Computed values

formula & case & functional & remark & quadrupole coupling C_Q of ¹¹⁵In [MHz] & field-gradient asymmetry η \\
\hline
underdense amorphous InGaZnO4 of density 5.53 g/cm³ & In atom (bonded to 6 O at 2.04 to 2.59 Å), quenched sample no. 4, free of defects & DFT (r2SCAN) & such values missed their lab check, which had only other elements; a learned potential made the glass & -395 & 0.25 \\